First-principles data

compound  space group  system  method  remark  result
ζ-Cu10Sn3  P63/m  substitutional Sb on the Sn site (Sb_{Sn}), 1 in every 6 substituted  HISS  -  density of states within about 0.4 eV of the Fermi level 0.158 states/eV per atom
Ti3Ta2NbRu6  P-3m1  neutral Nb on the Ru site (Nb_{Ru}) (next to 1 Nb, 3 Ta and 4 Ti), 36-site supercell  OFR2  -  density of states within about 0.4 eV of the Fermi level 0.839 states/eV per atom
AgAl  P3m1  substitutional Zn on the Al site (Zn_{Al}) (site 1 of 3), dopant: Zn, 3.7%  HSE06  -  density of states within about 0.4 eV of the Fermi level 0.251 states/eV per atom
Nb2CoSi2  C2/m  Fe substituting for Co, 1 in 6  HSE06  -  density of states within about 0.4 eV of the Fermi level 0.357 states/eV per atom
Ti6FeGe2  P-62m  neutral Ge vacancy (V_{Ge}), 27-site supercell  PBEsol  -  density of states within about 0.4 eV of the Fermi level 1.160 states/eV per atom
Mn3CrGa2  Amm2  -  PBEsol  -  density of states within about 0.4 eV of the Fermi level 0.846 states/eV per atom; energy of mixing from Mn2Ga and Cr2Ga in the I4/mmm structure -14.95 meV/atom
CoIn5(100)  I4/mcm  3.5 Å thick  WC  doubtful  density of states within about 0.4 eV of the Fermi level 0.817 states/eV per atom
ZrPt6Ag  P4/mmm  substitutional Zn on the Pt site (Zn_{Pt}) (next to 4 Ag and 8 Pt), dopant: Zn, 8.33%  HSE06  -  density of states within about 0.4 eV of the Fermi level 0.494 states/eV per atom
RuRh4  C2/m  -  PBEsol  -  density of states within about 0.4 eV of the Fermi level 1.190 states/eV per atom
NbRh  P4/mmm  W substituting for Nb, 25% W  HSE06  -  density of states within about 0.4 eV of the Fermi level 0.645 states/eV per atom
Sc4GeCBi  P21/m  -  r2SCAN  -  density of states within about 0.4 eV of the Fermi level 0.590 states/eV per atom
Mg8LaZn4  C2/m  substitutional Al on the Mg site (Al_{Mg}) (12-fold site), 1 in every 16 substituted  r2SCAN  -  density of states within about 0.4 eV of the Fermi level 0.333 states/eV per atom
Ir3Si  I4/mcm  substitutional In on the Ir site (In_{Ir}) (13-fold site), 1 in every 24 substituted  r²SCAN+SOC  -  density of states within about 0.4 eV of the Fermi level 0.520 states/eV per atom
Ni5Pd3Au6Al2  C2  -  PBEsol  doubtful: the average over energy may be far from the value at the Fermi level itself, and can even change the other way  density of states within about 0.4 eV of the Fermi level 0.728 states/eV per atom
Nb4MoGe3  C2/c  -  PBEsol  -  density of states within about 0.4 eV of the Fermi level 0.577 states/eV per atom
La3TiAlS7  P63  substitutional Sn on the Al site (Sn_{Al}), 1 in every 4 substituted  WC  -  density of states within about 0.4 eV of the Fermi level 0.295 states/eV per atom; spin polarisation near the Fermi level 52.11 %; net spin moment of the cell 7.851 μB; largest spin moment on one atom 1.345 μB
Zr3AlO  Cmcm  -  r2SCAN  -  density of states within about 0.4 eV of the Fermi level 0.547 states/eV per atom; shear modulus (Hill average) 79.75 GPa; Young's modulus (Hill average) 202.4 GPa; Poisson's ratio (Hill average) 0.269; longitudinal speed of sound in a polycrystal 6.436 km/s; transverse speed of sound in a polycrystal 3.617 km/s
YTiPt6  P4/mmm  neutral Ti vacancy (V_{Ti}), 32-site supercell  r2SCAN  -  density of states within about 0.4 eV of the Fermi level 0.622 states/eV per atom
YFeIrSi2  I-4m2  substitutional Al on the Fe site (Al_{Fe}), 1 in every 5 substituted  LDA  -  density of states within about 0.4 eV of the Fermi level 0.528 states/eV per atom
Nb5V2CN6  P3m1  substitutional P on the N site (P_{N}) (site 2 of 6), dopant: P, 16.7%  rSCAN  -  density of states within about 0.4 eV of the Fermi level 0.319 states/eV per atom
CuAuSn  I4/mmm  substitutional In on the Au site (In_{Au}), 1 in every 10 substituted  HSEsol  -  density of states within about 0.4 eV of the Fermi level 0.254 states/eV per atom
MgLaCuZn  F-43m  neutral Zn on the Mg site (Zn_{Mg}), 32-site supercell  rMS-RPBEl  -  density of states within about 0.4 eV of the Fermi level 0.543 states/eV per atom
Nb5AlSn2  C2/c  substitutional Hf on the Nb site (Hf_{Nb}) (15-fold site), 1 in every 20 substituted  HISS  doubtful: the cells may differ in a second way, such as a distortion that only some of them made, so their differences needn't come from the stated change  density of states within about 0.4 eV of the Fermi level 0.407 states/eV per atom
Sc2MnNi2  C2/m  neutral Mn on the Sc site (Mn_{Sc}), 30-site supercell  r2SCAN  -  density of states within about 0.4 eV of the Fermi level 0.695 states/eV per atom; spin polarisation near the Fermi level -0.90 %; net spin moment of the cell 4.2 μB; largest spin moment on one atom 4.195 μB
Y3In4  R-3  -  r2SCAN  -  density of states within about 0.4 eV of the Fermi level 0.603 states/eV per atom
PtNi5Ga2  I4/mmm  -  TASK  -  density of states within about 0.4 eV of the Fermi level 0.688 states/eV per atom; spin polarisation near the Fermi level -58.56 %; largest spin moment on one atom 0.438 μB
Hf5Si3  P63/mcm  substitutional Ge on the Si site (Ge_{Si}), 1 in every 18 substituted  PBEsol  -  density of states within about 0.4 eV of the Fermi level 0.484 states/eV per atom
CaZrFe4Si4  P4/mmm  neutral Zr vacancy (V_{Zr}), 40-site supercell  OFR2  doubtful  density of states within about 0.4 eV of the Fermi level 0.781 states/eV per atom; net spin moment of the cell 10.88 μB
Nb4Pd5  I4/mmm  neutral Pd on the Nb site (Pd_{Nb}), 27-site supercell  PBEsol  -  density of states within about 0.4 eV of the Fermi level 0.828 states/eV per atom
ScTi2Ir9  P4/mmm  -  SOGGA11  -  density of states within about 0.4 eV of the Fermi level 0.838 states/eV per atom
ordered Sr0.25Ca0.75Zn2  P3m1  neutral Zn vacancy (V_{Zn}) (site 2 of 4), 36-site supercell  HSE06  -  density of states within about 0.4 eV of the Fermi level 0.406 states/eV per atom
SrPt4Ge12  Im-3  -  PBEsol  -  density of states within about 0.4 eV of the Fermi level 0.467 states/eV per atom